monoclinic ThK4O4 (C2/m) by SevenNet-l3i5+D3(BJ) (machine-learned potential) => volume per atom 20.6 Å³/atom
tetragonal TiCdCs2O4 (I-4) by AM05 => calculated smallest direct gap 3.391 eV
Mg3Sc2O6 (R3m) by SevenNet-l3i5 (machine-learned potential) => formation energy from the elements -2.99 eV atom⁻¹
trigonal Zr6N (P-31m), +1% uniaxial deformation along [11-20], cell otherwise fixed by PBEsol => mean density of states in a window of roughly ±0.2 eV centred on E_F 0.904 states/eV per atom, strain-induced change in total energy 1.121 meV atom⁻¹, longitudinal stress in uniaxial tension (+) or compression (−) 1.859 GPa
tetragonal Fe2YGeP (I4mm), +2.4% uniaxial deformation along [110], cell otherwise fixed by MACE-MPA-0 (machine-learned potential) => strain-induced change in total energy 5.505 meV atom⁻¹, longitudinal stress in uniaxial tension (+) or compression (−) 4.830 GPa
orthorhombic Co6NbTi5 (Immm) by BEEF-vdW => volume per atom 13.2 Å³/atom
Hf9Ta2NbO3 (P-3m1), -1.5% uniaxial strain along [0001] by r2SCAN => volume per atom 17.2 Å³/atom
rhombohedral Zr4SiN5 (R-3m), pressure: 2 GPa by r2SCAN => dilatation ΔV/V -0.797 %
rhombohedral AuLuO2 (R-3m) by SevenNet-l3i5 (machine-learned potential) => formation energy from the elements -2.30 eV atom⁻¹
tetragonal InAu8 (I4/mmm) by PBEsol => volume per atom 17.4 Å³/atom
hexagonal InPd2Sr (P6_3/mmc) by SevenNet-l3i5 (machine-learned potential) => C44 15.27 GPa, ν_H 0.324, longitudinal sound speed in the polycrystalline material 3.264 km s⁻¹, transverse acoustic velocity v_T in polycrystalline form 1.667 km s⁻¹, Θ_D (elastic) 192.2 K
cubic In3Pu (Pm-3m) by PBEsol (remark: not the ground state) => volume per atom 23.9 Å³/atom
orthorhombic ZrHfSc6 (Pmm2) by AM05 => mean density of states in a window of roughly ±0.2 eV centred on E_F 1.743 states/eV per atom
rhombohedral MoY6O12 (R-3) by evGW0@r2SCAN => calculated smallest direct gap 4.669 eV
orthorhombic ZnPd3 (Cmmm), using the Pd3Au cell parameters by LDA => mean density of states in a window of roughly ±0.2 eV centred on E_F 0.920 states/eV per atom, average Fermi velocity 3.714 10⁵ m/s
rhombohedral ZnPb2MgTe4 (R3m) by MACE-MPA-0 (machine-learned potential) => formation energy from the elements -0.45 eV atom⁻¹